First-principles data

[HSE06] Ti₂InN MAX phase: calculated energy band gap = 0.0 eV; vs experimental value: band gap = 0 eV (Cr2AlC type, a metal, no gap)
[HSE06] ScInSiO₅ (Pnma, no. 62): calculated energy band gap = 4.7 eV
[r²SCAN] CsSc₃O₅ (Pnma, no. 62): calculated energy band gap = 4.4 eV
[HSE06 with spin-orbit coupling] CuHgZnAlTe4 (I-4): calculated energy band gap = 1.3 eV